Computed values

transition-state theory on optB88-vdW//r²SCAN+rVV10 gives the reaction MoF6 → MoF5* + F* at a full inhibitor layer of butylphosphonic acid (bound by BuPO3H2 → PC4H10O3* + ½ H2; 5.6 per nm²) on clean TiN(100) surface (1.78 nm² cell, gas at 10 Pa) (remark: not checked against measurements; from a constrained structure, not a true saddle; its electronic state is in doubt; the adsorbed precursor is ionized, so this holds only at about one per cell; the final products' energy is unknown; with estimated vibrations) a log10(r_net / s⁻¹) per site at 250 °C, competing reactions neglected of -54.2, a log10(r_net / s⁻¹) per site at 400 °C, competing reactions neglected of -42.3 and a log10(r_net / s⁻¹) per site at 550 °C, competing reactions neglected of -34.7. transition-state theory on rev-vdW-DF2//r²SCAN+rVV10 gives the reaction MoCl5 → MoCl4* + Cl* at a full inhibitor layer of benzaldehyde (bound by benzaldehyde → C7H5O* + ½ H2; 2.0 per nm²), less one molecule per cell, on clean (110) surface of molybdenum (1.54 nm² cell, gas at 10 Pa) (remark: not checked against measurements; an upper limit; other bonds change too; with estimated vibrations) a log10(r_net / s⁻¹) per site at 250 °C, competing reactions neglected of 4.1, a log10(r_net / s⁻¹) per site at 400 °C, competing reactions neglected of 4.1 and a log10(r_net / s⁻¹) per site at 550 °C, competing reactions neglected of 4.0. transition-state theory on optB88-vdW//r²SCAN+rVV10 predicts that the reaction C6H5S* + H2 → PhSH + H* at a full inhibitor layer of benzenethiol (bound by PhSH + OH* → C6H5S* + H2O; 2.7 per nm²) on a-Al2O3 with a surface OH coverage of 7.2 per nm² (1.11 nm² cell, gas at 10 Pa) (remark: r2SCAN+rVV10 missed its lab check on layers' densities and losses; a higher saddle may lie on the way; includes a surface proton's move; one patch of a glass that a learned potential made; other bonds change too; the loss may only thin the layer; the reference surface relaxed to a lower form; the slab has a lower form) has a log10(r_net / s⁻¹) per site at 150 °C, competing reactions neglected of -15.4, a log10(r_net / s⁻¹) per site at 250 °C, competing reactions neglected of -11.3, a log10(r_net / s⁻¹) per site at 350 °C, competing reactions neglected of -8.9 and a log10(r_net / s⁻¹) per site at 450 °C, competing reactions neglected of -7.3. transition-state theory on rev-vdW-DF2//r²SCAN+rVV10 gives the reaction Hf(NMe2)4 → C8H23HfN4* + H* (by C-H scission; Hf(NMe2)4 = tetrakis(dimethylamido)hafnium) at a full inhibitor layer of butylamine (bound by BuNH2 → C4H10N* + ½ H2; 6.1 per nm²), less one molecule per cell, on clean (110) surface of tungsten (1.48 nm² cell, gas at 10 Pa) (remark: not checked against measurements; from a constrained structure, not a true saddle; the final products' energy is unknown; with estimated vibrations) a log10(r_net / s⁻¹) per site at 150 °C, competing reactions neglected of -62.7, a log10(r_net / s⁻¹) per site at 250 °C, competing reactions neglected of -52.0 and a log10(r_net / s⁻¹) per site at 350 °C, competing reactions neglected of -44.7. transition-state theory on HSE06-D3(BJ)//r²SCAN+rVV10 gives the reaction O-H* + Ru(EtCp)(NC4H4) → O-Ru(EtCp)* + pyrrole (Ru(EtCp)(NC4H4) = (ethylcyclopentadienyl)(pyrrolyl)ruthenium) on amorphous HfO2 with 6.7 OH per nm² (1.19 nm² cell, gas at 10 Pa) (remark: r2SCAN+rVV10 missed its lab check on sticking probabilities; one patch of a glass that a learned potential made) a log10(r_net / s⁻¹) per site at 150 °C, competing reactions neglected of -11.6, a log10(r_net / s⁻¹) per site at 250 °C, competing reactions neglected of -6.3, a log10(r_net / s⁻¹) per site at 350 °C, competing reactions neglected of -3.1 and a log10(r_net / s⁻¹) per site at 450 °C, competing reactions neglected of -1.6. transition-state theory on r²SCAN+rVV10 gives the reaction O-H* + Mo(NtBu)2(NMe2)2 → O-Mo(NtBu)2(NMe2)* + HNMe2 (Mo(NtBu)2(NMe2)2 = bis(tert-butylimido)bis(dimethylamido)molybdenum) at a full inhibitor layer of (dimethylamino)trimethylsilane (bound by SiMe3(NMe2) + H* → SiC3H9* + C2H7N; 2.8 per nm²), less one molecule per cell, on a-SiO2 with a surface OH coverage of 4.1 per nm² (1.45 nm² cell, gas at 10 Pa) (remark: not checked against measurements; one patch of a glass that a learned potential made; the slab has a lower form; with estimated vibrations) a log10(r_net / s⁻¹) per site at 150 °C, competing reactions neglected of 1.4, a log10(r_net / s⁻¹) per site at 250 °C, competing reactions neglected of 0.2 and a log10(r_net / s⁻¹) per site at 350 °C, competing reactions neglected of -0.5. transition-state theory on r²SCAN+rVV10 predicts that the reaction [C5H5N]* + Ru(tmm)(CO)3 → [C5H5N]Ru(tmm)(CO)2* + CO (Ru(tmm)(CO)3 = tricarbonyl(trimethylenemethane)ruthenium) at a full inhibitor layer of pyridine (bound by pyridine → pyridine*; 2.5 per nm²) on clean (0001) surface of ruthenium (1.57 nm² cell, gas at 10 Pa) (remark: not checked against measurements; an unconfirmed saddle; with estimated vibrations) has a log10(r_net / s⁻¹) per site at 150 °C, competing reactions neglected of -13.5, a log10(r_net / s⁻¹) per site at 250 °C, competing reactions neglected of -11.2 and a log10(r_net / s⁻¹) per site at 350 °C, competing reactions neglected of -9.6. transition-state theory on optB88-vdW//r²SCAN+rVV10 predicts that the reaction N-H* + Hf(NO3)4 → N-Hf(NO3)3* + HNO3 at a full inhibitor layer of acetic acid (bound by AcOH + NH2* → C2H3O2* + NH3; 4.3 per nm²), less one molecule per cell, on amorphous Si3N4 surface with 4.3 NH2 nm⁻² and 4.3 NH nm⁻² (1.16 nm² cell, gas at 10 Pa) (remark: not checked against measurements; its edge-sharing tetrahedra may be unusually reactive; one patch of a glass that a learned potential made; the slab has a lower form; with estimated vibrations) has a log10(r_net / s⁻¹) per site at 150 °C, competing reactions neglected of -2.4, a log10(r_net / s⁻¹) per site at 250 °C, competing reactions neglected of -1.5 and a log10(r_net / s⁻¹) per site at 350 °C, competing reactions neglected of -1.8. transition-state theory on optB88-vdW//r²SCAN+rVV10 gives the reaction HfI4 → HfI3* + I* at a full inhibitor layer of 3-hexyne (bound by hexyne → C6H9* + ½ H2; 2.7 per nm²) on clean (111) surface of copper (1.48 nm² cell, gas at 10 Pa) (remark: not checked against measurements; the inhibitors move aside, over an unknown barrier; the product can fall back, so it assumes a further step that takes 1 s; with estimated vibrations) a log10(r_net / s⁻¹) per site at 150 °C, competing reactions neglected of -2.2, a log10(r_net / s⁻¹) per site at 250 °C, competing reactions neglected of -3.9 and a log10(r_net / s⁻¹) per site at 350 °C, competing reactions neglected of -5.4. transition-state theory on ωB97M-V//r²SCAN+rVV10 predicts that the reaction Ru(tmm)(CO)3 → Ru(tmm)(CO)2* + CO (Ru(tmm)(CO)3 = tricarbonyl(trimethylenemethane)ruthenium) at a full inhibitor layer of ethanol (bound by EtOH + OH* → C2H5O* + H2O; 4.7 per nm²), less one molecule per cell, on a-Ta2O5 with a surface OH coverage of 4.7 per nm² (1.27 nm² cell, gas at 10 Pa) (remark: not checked against measurements; a higher saddle may lie on the way; from a constrained structure, not a true saddle; one patch of a glass that a learned potential made; the constraint may raise the top; the slab has a lower form; with estimated vibrations) has a log10(r_net / s⁻¹) per site at 150 °C, competing reactions neglected of -35.1, a log10(r_net / s⁻¹) per site at 250 °C, competing reactions neglected of -28.6 and a log10(r_net / s⁻¹) per site at 350 °C, competing reactions neglected of -24.1. transition-state theory on HSE06-D3(BJ)//r²SCAN+rVV10 gives the reaction MoCl5 → MoCl4* + Cl* at a full inhibitor layer of (dimethylamino)trimethylsilane (bound by SiMe3(NMe2) + H* → SiC3H9* + C2H7N; 3.4 per nm²), less one molecule per cell, on amorphous TiO2 with 4.1 OH per nm² (1.46 nm² cell, gas at 10 Pa) (remark: not checked against measurements; a product has no bond to the surface, and might desorb; from a constrained structure, not a true saddle; one patch of a glass that a learned potential made; the product can fall back, so it assumes a further step that takes 1 s; with estimated vibrations) a log10(r_net / s⁻¹) per site at 250 °C, competing reactions neglected of -0.2, a log10(r_net / s⁻¹) per site at 400 °C, competing reactions neglected of -3.3 and a log10(r_net / s⁻¹) per site at 550 °C, competing reactions neglected of -5.3.